Within r2SCAN+rVV10, Ti-doped polar orthorhombic ZrO2 (Pca2₁) with Ti on 6.25% of cation sites ((111) layer strained biaxially by -1%, random alloy modelled by a single Zr30Ti2O64 SQS, no domain walls, long axis as 1 and polarization direction as 3, fluorite taken as the nonpolar reference) (remark: not checked against measurements) is found to have an elastic constant C44 of 87 GPa, an elastic constant C55 of 90 GPa and an elastic constant C66 of 129 GPa.

Zr-doped Pca21 HfO2, 75% of cation sites, with (010)-layered dopants occupying adjacent cation planes in sequence (zero external stress, Zr24Hf8O64 periodic cell, one domain, index 1 for the long axis and 3 for the polar axis, pointing along P relative to fluorite) was studied in LDA (remark: not checked against measurements), where its elastic constant C44 equals 89 GPa, its elastic constant C55 equals 96 GPa and its elastic constant C66 equals 135 GPa.

Within r2SCAN+rVV10, Mg-doped polar orthorhombic Hf0.5Zr0.5O2 (Pca2₁) with Mg on 3.12% of cation sites and charge-compensating vacancies on 1.56% of O sites ((111) layer strained biaxially by -3%, random alloy modelled by a single Zr16Hf15MgO63 SQS, no domain walls, long axis as 1 and polarization direction as 3, fluorite taken as the nonpolar reference) (remark: not checked against measurements) is found to have an elastic constant C44 of 89 GPa, an elastic constant C55 of 94 GPa and an elastic constant C66 of 129 GPa.

Al- and F-doped o-Hf0.5Zr0.5O2 (Pca2₁), Al on 12.5% of cation sites and F on 6.25% of anion sites (no applied stress, random alloy modelled by one Hf14Zr14Al4O60F4 SQS, single-domain, axis convention: 1 the longest axis, 3 parallel to P on the fluorite-referenced branch) was studied in r2SCAN (remark: not checked against measurements; a more distorted form of the stress-free polar phase is lower), where its elastic constant C44 equals 78 GPa, its elastic constant C55 equals 38 GPa and its elastic constant C66 equals 88 GPa.

orthorhombic Pca21 ZrO2 in which Ge occupies 12.5% of the cation sites as a cluster of neighbouring dopants (zero external stress, Zr28Ge4O64 periodic cell, one domain, index 1 for the long axis and 3 for the polar axis, pointing along P relative to fluorite) was studied in r2SCAN (remark: not checked against measurements), where its elastic constant C44 equals 80 GPa, its elastic constant C55 equals 39 GPa and its elastic constant C66 equals 93 GPa.

Si-doped polar orthorhombic ZrO2 (Pca2₁) with Si on 6.25% of cation sites ((111) layer strained biaxially by +1%, random alloy modelled by a single Zr30Si2O64 SQS, no domain walls, long axis as 1 and polarization direction as 3, fluorite taken as the nonpolar reference) was studied in r2SCAN+rVV10 (remark: not checked against measurements; the polar phase is strongly distorted), where its elastic constant C44 equals 73 GPa, its elastic constant C55 equals 16 GPa and its elastic constant C66 equals 71 GPa.

La-doped polar orthorhombic (Pca2_1) ZrO2 with La on 6.25% of cation sites, compensating vacancies on 1.56% and uncompensated vacancies on 1.56% of the O sites (no applied stress, random alloy modelled by one Zr30La2O62 SQS, single-domain, axis convention: 1 the longest axis, 3 parallel to P on the fluorite-referenced branch) was studied in r2SCAN (remark: not checked against measurements; the gap is narrow, which makes responses unsure), where its elastic constant C44 equals 81 GPa, its elastic constant C55 equals 71 GPa and its elastic constant C66 equals 101 GPa.

polar orthorhombic (Pca2_1) ZrO2, Ge on 3.12% of cation sites, uncompensated O vacancies on 3.12% of O sites (no applied stress, random alloy modelled by one Zr31GeO62 SQS, single-domain, axis convention: 1 the longest axis, 3 parallel to P on the fluorite-referenced branch) was studied in LDA (remark: not checked against measurements), where its elastic constant C44 equals 81 GPa, its elastic constant C55 equals 86 GPa and its elastic constant C66 equals 115 GPa.

Within LDA, Ti-doped polar orthorhombic Hf0.5Zr0.5O2 (Pca2₁) with Ti on 6.25% of cation sites (no applied stress, random alloy modelled by one Hf15Zr15Ti2O64 SQS, single-domain, axis convention: 1 the longest axis, 3 parallel to P on the fluorite-referenced branch) (remark: not checked against measurements) is found to have an elastic constant C44 of 89 GPa, an elastic constant C55 of 93 GPa and an elastic constant C66 of 135 GPa.

polar orthorhombic (Pca21) Hf0.5Zr0.5O2 with Se on 3.12% of the anion sites (stress-free, one quasi-random Hf16Zr16O62Se2 cell, single domain, axis 1 the long one and 3 along the polarization as counted from fluorite) was studied in HSE06 (remark: not checked against measurements), where its elastic constant C44 equals 60 GPa, its elastic constant C55 equals 82 GPa and its elastic constant C66 equals 122 GPa.

polar Pca2₁ orthorhombic ZrO2 ((011) film with εxx = εyy = +1% in the film plane, monodomain, index 1 for the long axis, index 3 for the polarization direction relative to fluorite) was studied in PBEsol (remark: not checked against measurements), where its elastic constant C44 equals 81 GPa, its elastic constant C55 equals 78 GPa and its elastic constant C66 equals 115 GPa.

La-doped polar orthorhombic Hf0.5Zr0.5O2 (Pca2₁) with La on 6.25% of cation sites and charge-compensating vacancies on 1.56% of O sites ((111) layer strained biaxially by +1%, random alloy modelled by a single Hf15Zr15La2O63 SQS, no domain walls, long axis as 1 and polarization direction as 3, fluorite taken as the nonpolar reference) was studied in PBEsol (remark: not checked against measurements), where its elastic constant C44 equals 77 GPa, its elastic constant C55 equals 68 GPa and its elastic constant C66 equals 101 GPa.